Calculated properties

- MgCu6Al8 [R-3]: DFT-r2SCAN R(450 nm) 60 %, R(550 nm) 58 %, R(633 nm) 56 %, R(650 nm) 55 %
- SrCu₅Zn₇ [#44]: DFT-r2SCAN R(450 nm) 64 %, R(550 nm) 71 %, R(633 nm) 76 %, R(650 nm) 77 %
- Cu₂TaF₈ [#164]: r2SCAN+U R(450 nm) 5 %, R(550 nm) 5 %, R(633 nm) 4 %, R(650 nm) 4 %
- cubic Laves phase HfW₂: DFT-r2SCAN R(450 nm) 63 %, R(550 nm) 58 %, R(633 nm) 59 %, R(650 nm) 59 %
- TiV4Mo3 [P4/mmm]: DFT-r2SCAN R(450 nm) 55 %, R(550 nm) 58 %, R(633 nm) 59 %, R(650 nm) 59 %
- Sc₂Rh₃Zn [#164]: DFT-r2SCAN R(450 nm) 41 %, R(550 nm) 50 %, R(633 nm) 55 %, R(650 nm) 56 %
- LaNiPdSb₂ [#129]: DFT-r2SCAN R(450 nm) 45 %, R(550 nm) 46 %, R(633 nm) 49 %, R(650 nm) 50 %
- Sc₃Ag₂Ga₃ [#63]: DFT-r2SCAN R(450 nm) 44 %, R(550 nm) 48 %, R(633 nm) 51 %, R(650 nm) 53 %
- Mo₃ReBe₈ [#156]: DFT-r2SCAN R(450 nm) 57 %, R(550 nm) 58 %, R(633 nm) 59 %, R(650 nm) 58 %
- Ta₃Nb₁₃ [#38]: DFT-r2SCAN R(450 nm) 54 %, R(550 nm) 51 %, R(633 nm) 52 %, R(650 nm) 53 %
- La₂Rh₄SnGe₃ [#115]: DFT-r2SCAN R(450 nm) 43 %, R(550 nm) 48 %, R(633 nm) 51 %, R(650 nm) 51 %
- CeIrGeH [#187]: DFT-r2SCAN R(450 nm) 49 %, R(550 nm) 50 %, R(633 nm) 60 %, R(650 nm) 60 %
- ZrNi₂Ga₃ [#191]: DFT-r2SCAN R(450 nm) 46 %, R(550 nm) 48 %, R(633 nm) 50 %, R(650 nm) 50 %
- Sc₃MgPt₂ [#123]: DFT-r2SCAN R(450 nm) 37 %, R(550 nm) 50 %, R(633 nm) 55 %, R(650 nm) 56 %
- Y₂PtAu [#38]: DFT-r2SCAN R(450 nm) 43 %, R(550 nm) 43 %, R(633 nm) 56 %, R(650 nm) 58 %
- Mg₈IrGe₂ [#12]: DFT-r2SCAN R(450 nm) 63 %, R(550 nm) 58 %, R(633 nm) 58 %, R(650 nm) 58 %
- MgZn₆Ga₈ [#148]: DFT-r2SCAN R(450 nm) 83 %, R(550 nm) 85 %, R(633 nm) 84 %, R(650 nm) 84 %
- Mo₂Ir₅Pd [#38]: DFT-r2SCAN R(450 nm) 64 %, R(550 nm) 62 %, R(633 nm) 62 %, R(650 nm) 62 %
- ZrTi₂PdN [#123]: DFT-r2SCAN R(450 nm) 52 %, R(550 nm) 49 %, R(633 nm) 48 %, R(650 nm) 49 %
- NiAg₃Al₆ [#58]: DFT-r2SCAN R(450 nm) 66 %, R(550 nm) 65 %, R(633 nm) 65 %, R(650 nm) 65 %
- Sc₂NiZn [#123]: DFT-r2SCAN R(450 nm) 40 %, R(550 nm) 36 %, R(633 nm) 35 %, R(650 nm) 37 %
- Mg₅IrAg₄ [#123]: DFT-r2SCAN R(450 nm) 70 %, R(550 nm) 70 %, R(633 nm) 69 %, R(650 nm) 70 %
- Ba₂Sn₃Sb [#69]: DFT-r2SCAN R(450 nm) 44 %, R(550 nm) 47 %, R(633 nm) 41 %, R(650 nm) 42 %
- CeCoSb₂ [#129]: DFT-r2SCAN R(450 nm) 43 %, R(550 nm) 48 %, R(633 nm) 56 %, R(650 nm) 56 %
- AgAuAl [#107]: DFT-r2SCAN R(450 nm) 64 %, R(550 nm) 64 %, R(633 nm) 69 %, R(650 nm) 71 %
- YPt₂Si₂ [#139]: DFT-r2SCAN R(450 nm) 42 %, R(550 nm) 50 %, R(633 nm) 51 %, R(650 nm) 54 %
- Rh2PtSn4 [R-3m]: DFT-r2SCAN R(450 nm) 50 %, R(550 nm) 48 %, R(633 nm) 49 %, R(650 nm) 50 %
- Ni₂AsTe₂ [#194]: r2SCAN+rVV10 R(450 nm) 53 %, R(550 nm) 61 %, R(633 nm) 60 %, R(650 nm) 61 %
- NbVW [#129]: DFT-r2SCAN R(450 nm) 56 %, R(550 nm) 60 %, R(633 nm) 61 %, R(650 nm) 61 %
- ZrV₂Al₅ [#139]: DFT-r2SCAN R(450 nm) 51 %, R(550 nm) 53 %, R(633 nm) 54 %, R(650 nm) 54 %
- La₃Ga₂Ge₄ [#12]: DFT-r2SCAN R(450 nm) 45 %, R(550 nm) 48 %, R(633 nm) 51 %, R(650 nm) 51 %
- BaPd₂Zn₅ [#71]: DFT-r2SCAN R(450 nm) 67 %, R(550 nm) 76 %, R(633 nm) 80 %, R(650 nm) 80 %